Calculated properties

compound; system; theory; bond distance from hafnium to the nearest carboxyl oxygen of the ligand [Å]; longest bond distance between Hf and a carboxyl O of the ligand [Å]; hafnium–amine nitrogen bond length [Å]; bond length R(Hf–OH) [Å]; shortest bond distance between hafnium and an aqua ligand [Å]; length of the longest hafnium–water bond [Å]
[Hf(C2H4NO2)(C2H5NO2)(OH)(H2O)3]2+ (solvent: water); "pentagonal bipyramidal, singlet, ligand bound by 1 amine N and 2 carboxyl O, protonated at amine N; ligand, in any protonation state: glycinate"; B3LYP-D4/C-PCM with no outer waters; 2.129; 2.169; 2.344; 1.930; 2.253; 2.295